{"formula": "Ca2Fe7O11(11-1) slab", "sg": "C2/m", "case": "FeO termination above Fe3O3 and, on the other side, CaFeO2 termination above O", "xc": "DFT-r2SCAN", "mean surface energy [J/m²]": 1.22, "mean tensile surface stress averaged over directions [N/m]": 0.8}